r2SCAN+rVV10//rev-vdW-DF2 gives P(CH$_3$)$_3$ adsorbed on the θ-phase CuAl$_2$ (101) surface, Al/Cu-terminated (surface cell area 1.41 nm²) (remark: not checked against measurements; the surface itself rearranges; at best metastable in rev-vdW-DF2; a forced packing, past saturation) an E$_{ads}$ per adsorbate at 4.3 nm⁻² (average, negative = bound) of -0.39 eV.
rev-vdW-DF2 predicts that an adlayer of cod on Al/Cu-terminated η2-CuAl(001) (axes b < c < a) (1.23 nm² cell, cod: 1,5-cyclooctadiene) (remark: not checked against measurements) has an E$_{ads}$ per adsorbate at 0.8 nm⁻² (average, negative = bound) of -1.39 eV, an E$_{ads}$ per adsorbate at 1.6 nm⁻² (average, negative = bound) of -1.38 eV and an E$_{ads}$ per adsorbate at 2.4 nm⁻² (average, negative = bound) of -1.32 eV.
RPBE//rev-vdW-DF2 gives CO(ads) on Ir(100) (surface cell area 1.19 nm²) (remark: the surface itself rearranges; a forced packing, past saturation) an E$_{ads}$ per adsorbate at 18.5 nm⁻² (average, negative = bound) of 0.05 eV.
optB88-vdW//rev-vdW-DF2 predicts that CH$_2$CHCHCH$_2$(ads) on Rh(100) (surface cell area 1.16 nm²) (remark: at best metastable in rev-vdW-DF2; a forced packing, past saturation) has an E$_{ads}$ per adsorbate at 4.3 nm⁻² (average, negative = bound) of -1.45 eV.